DFT results

We ran SG4 on Hg5PbS2Te4 in P3m1, No. 156 and found that its volume is 32.8 Å³/atom. We ran DFT-PBEsol on BiSnAu in Cm, No. 8 and found that its volume is 26.5 Å³/atom.